Simulation summary

gaseous V(SiMe3)Cl3⁻ (triplet, anion of: trichloro(trimethylsilyl)vanadium) was studied in ωB97X-D3(BJ), where its V–Si separation equals 2.473 Å, its distance from the vanadium centre to a ligand chlorine atom equals 2.252 Å, its θ_Cl-V-Cl equals 116 deg and its angle Cl-V-Si equals 102 deg.
Within r²SCAN+rVV10, the band of the symmetric C-H stretch of CH3 bonded to Si (3 modes per cell) at the reacting site after the step SiMe3Cl → SiMe3* + Cl* on bare TiN(100) (1.2 nm² cell) (remark: such values missed their lab check in r2SCAN+rVV10; the product may have lower forms) is found to have an intensity-weighted mean harmonic frequency of 2969 cm^-1, an anharmonic wavenumber ν̃_anh (Morse approximation) of 2840 cm^-1 and a harmonic frequency ω of the deuterated analog (D for H) of 2140 cm^-1.
a-SiO2 (1 OH : 6 Si) with a single Ni interstitial (charge +1, Fermi level at mid-gap, mean over cells' lowest sites) was studied in HSE06 on r²SCAN geometries (remark: not checked against measurements; the glass is a bond-switching model), where its solution energy relative to a free Ni atom equals -2.54 eV.
The reaction Se-Se + H2 → Se-H + H-Se of one molecule with one Se-Se bond in amorphous GeSe2 (at one 2.35 Å bond picked as typical, with the attacked Se bonded to 1 Se and 1 Ge, and the leaving Se to 1 Se and 1 Ge at an angle of 94° to the bond) was studied in r²SCAN+rVV10 (remark: a learned potential made the glass), where its ZPE correction to the energy of the unreacted molecule next to the bond (relative to the free gas and bare glass) equals 0.05 eV and its ZPE-corrected minus uncorrected reaction energy (both measured from the free gas and the empty glass) equals 0.12 eV.
Within DD-PBE0, hydrogen interstitial defect in a-In-Ti-O, In/Ti = 5/1 (155-atom sample no. 3, Fermi level at the conduction band minimum, against ½H2) (remark: a learned potential made the glass; the activation energy is too high, to judge by measurements on In-Ga-Zn oxides) is found to have a ΔE_f(min) + ΔE_m(long-range) for charge state +1 of 0.59 eV.
Within r²SCAN, the recoil ejection of AlF from the surface of reconstructed OH-terminated amorphous Al2O3 surface after OH-to-F exchange at 3.6 nm⁻² (kick along the outward normal to the group AlF as a whole with ligands that it shared with its neighbours, which has 4 Al-O and 1 F-Al bonds to the surface and whose Al lies 2.39 Å below the highest atom, 1.11 nm² cell at 0 K) (remark: a learned potential made the glass) is found to have a mean Al-O bond length between it and the substrate before the kick of 1.83 Å, a bond length d_F–Al to the substrate before the impulse of 1.77 Å, a d_Al–F (intragroup, before kick) of 1.93 Å, a group Bader charge q_Bader before recoil of 1.62 e, a Bader charge on the kicked Al atom before the kick of 2.50 e and a mean Bader charge on the bonded Al neighbors before the kick of 2.51 e.
the Cl_O defect in a-In-Ga-Zn-O with a cation ratio of In:Ga:Zn = 1:4:1 (mean over sites) was studied in HISS (remark: a learned potential made the glass; not checked against measurements; the sites that gave a value needn't be typical), where its incorporation energy of ½Cl2 into the O vacancy (initial charge 0, final charge +1, Fermi energy at the CBM, negative if exothermic) equals -1.49 eV and its incorporation energy of ½Cl2 into the O vacancy (initial charge +2, final charge +1, Fermi energy at the CBM, negative if exothermic) equals -2.73 eV.
An O atom (bonded to 2 Ga and 2 Zn at 1.87 to 2.21 Å) in Ga-Zn-O in the amorphous phase (Ga:Zn at. ratio 1:1) (defect-free, quenched sample 8) was studied in LAK on r²SCAN geometries (remark: such values missed their lab check; a learned potential made the glass; the sign means little, as η is near 1), where its NQCC C_Q for ¹⁷O equals 1.99 MHz.
Within harmonic transition-state theory on optB88-vdW//rev-vdW-DF2, the reaction TaH2(NH3)Cp2* → TaH2(NH2)Cp2* + H* on N-terminated ε-TaN(10-11) (remark: the same calculation in rev-vdW-DF2 missed its lab check on barriers; the saddle is mainly another motion than the bond's breaking) is found to have a log₁₀(k_−1/s⁻¹), reverse step, per site with θ = 1 for each reacting adsorbate, T = 300 °C of -10.8.
Within PBEsol, a single tin adatom on a bare GaN(10-10) surface (remark: the same calculation in r2SCAN+rVV10 missed its lab check on barriers) is found to have a lowest hopping diffusion barrier of 0.373 eV and an activation energy for surface diffusion by hopping, second-lowest-barrier direction of 1.421 eV.
Within PBEsol, the band of the Si-H stretch of SiH bonded to three Si (5 modes per cell) at the reacting site before the step Si-H* + MoOCl4 → Si-MoOCl3* + HCl on H-saturated Si(100)-2×1 (two H per dimer, one on each Si) (1.2 nm² cell) (remark: not checked against measurements) is found to have an infrared intensity per cell for polarization perpendicular to the surface of 68 km/mol.
Within rev-vdW-DF2, Hf(N(CH3)2)2(NH2)Cp adsorbed on Hf/N-terminated HfN(100) is found to have a minimum adsorbate–surface Hf–N distance of 2.37 Å, a nearest-neighbor distance from adsorbate Hf to surface Hf of 3.23 Å, a minimum adsorbate–surface N–Hf distance of 2.25 Å, a longest hafnium-nitrogen bond length in the adsorbate of 2.44 Å, a longest carbon-nitrogen bond length in the adsorbate of 1.48 Å and a longest hafnium-carbon bond length in the adsorbate of 2.58 Å.